Simulation summary

[rev-vdW-DF2] amorphous SiO2 with 4.1 OH per nm², band of the rock of CH3 bonded to Si (mixed with the antisymmetric Si-C stretch of CH3 bonded to Si; the 3rd highest in wavenumber of 3 such; one mode per cell) at the reacting site after the step O-H* + SiMe3(NEt2) → O-SiMe2(NEt2)* + CH4, 1.5 nm² cell (remark: not checked against measurements; one small patch, and a learned potential made the glass; the product may have lower forms): infrared intensity per cell for polarization perpendicular to the surface = 1.9 km/mol
[rev-vdW-DF2] clean (110) surface of molybdenum, band of the symmetric C-H stretch of CH2 bonded to C and three Mo (one mode per cell) at the reacting site before the step Et* + H* → C2H6 (earlier: C2H6 dissociates at a bond to H), simulation cell of 1.1 nm² (remark: not checked against measurements): infrared intensity per cell for polarization perpendicular to the surface = 0.0 km/mol
[rev-vdW-DF2] (0001)-oriented SiC (4H polytype) with one OH bonded to each uppermost silicon atom, band of the bend of OH bonded to Si (7 modes per cell) at the reacting site before the step O-H* + Hf(NMe2)4 → O-Hf(NMe2)3* + HNMe2, simulation cell of 1.0 nm² (remark: not checked against measurements; an idealized termination): infrared intensity per cell for polarization perpendicular to the surface = 210 km/mol
[PBEsol] surface-hydroxylated α-Al2O3(0001) with bridge-bonded OH at an areal density of 15.3 nm⁻², band of the antisymmetric Hf-O stretch of O bonded to two Al and Hf (mixed with the bend of OH bonded to two Al; skeletal bend at Al bonded to six O; the lower in wavenumber of 2 such; one mode per cell) at the reacting site after the step O-H* + (O)2HfCl2* → (O)3HfCl* + HCl (earlier: HfCl4 binds at O-H and loses Cl as HCl, then the grafted group loses Cl as HCl to another O-H), simulation cell of 1.4 nm² (remark: not checked against measurements; the product may have lower forms; less sure, as it couples to atoms that were held; rough, from few k-points): total in-plane IR intensity per cell (both components added) = 370 km/mol
[rev-vdW-DF2] Si(110) surface with all other sites capped by H, band of the Si-H stretch of SiH bonded to three Si (mixed with the Ge-H stretch of GeH3 bonded to Si; 3 modes per cell) at the reacting site after the step Ge2H6(g) → GeH3* + GeH3* (at two bonded surface atoms (bare Si and bare Ge)), simulation cell of 1.3 nm² (remark: not checked against measurements; the product may have lower forms): infrared intensity per cell for polarization perpendicular to the surface = 12 km/mol
[PBEsol] clean (111) surface of aluminum, band of the C-C stretch of CH bonded to two C and Ru (mixed with the bend of CH bonded to two C and Ru; the higher in wavenumber of 2 such; 2 modes per cell) at the reacting site after the step RuCp2 → Ru(C5H5)* + C5H5*, simulation cell of 1.1 nm² (remark: not checked against measurements; the product may have lower forms): infrared intensity per cell for polarization perpendicular to the surface = 0.1 km/mol
[PBEsol] aminated monoclinic HfO2(001) with 3.8 bridging NH2 and 3.8 bridging OH per nm², band of the bend of NH bonded to three Hf (the higher in wavenumber of 2 such; one mode per cell) at the reacting site after the step N-H* + HfCl4 → N-HfCl3* + HCl, simulation cell of 1.1 nm² (remark: not checked against measurements; the product may have lower forms; rough, from few k-points): total in-plane IR intensity per cell (both components added) = 150 km/mol
[rev-vdW-DF2] bare Ir(111), band of the symmetric Mo-O stretch of O bonded to Ir and Mo (one mode per cell) at the reacting site after the step MoO2Cl2 → MoO2Cl* + Cl*, 1.0 nm² cell (remark: not checked against measurements; the product may have lower forms): infrared intensity per cell for polarization perpendicular to the surface = 0.8 km/mol
[r²SCAN+rVV10] amorphous InGaZnO4 with 6.9 OH per nm², band of the symmetric Si-C stretch of CH3 bonded to Si (one mode per cell) at the reacting site after the step O-H* + SiMe3(NMe2) → O-SiMe3* + HNMe2, 1.2 nm² cell (remark: not checked against measurements; one small patch, and a learned potential made the glass; the product may have lower forms): infrared intensity per cell for polarization perpendicular to the surface = 2.3 km/mol
[rev-vdW-DF2] clean (0001) surface of ruthenium, band of the C-O stretch of CO bonded to Ru (mixed with the C-O stretch of CO bonded to W; 2 modes per cell) at the reacting site after the step W(CO)5* → W(CO)4* + CO* (earlier: W(CO)6 dissociates at its bond to CO), simulation cell of 1.0 nm² (remark: not checked against measurements; the product may have lower forms): infrared intensity per cell for polarization perpendicular to the surface = 12 km/mol
[rev-vdW-DF2] β-Si3N4(0001) with 6.0 NH2 and 6.0 NH per nm², band of the bend of NH bonded to two Si (the 2nd highest in wavenumber of 3 such; 2 modes per cell) at the reacting site after the step N-H* + Si(nPr)Cl3 → N-Si(nPr)Cl2* + HCl, 1.5 nm² cell (remark: not checked against measurements; the product may have lower forms): infrared intensity per cell for polarization perpendicular to the surface = 9.1 km/mol
[rev-vdW-DF2] TiN(111), with a full layer of O in the places of the next N, and H on one O in three, band of the antisymmetric Ti-O stretch of O bonded to Si and three Ti (2 modes per cell) at the reacting site after the step O-H* + SiMe3(NMe2) → O-SiMe3* + HNMe2, 0.9 nm² cell (remark: not checked against measurements; an idealized termination; the product may have lower forms; less sure, as it couples to atoms that were held): infrared intensity per cell for polarization perpendicular to the surface = 0.0 km/mol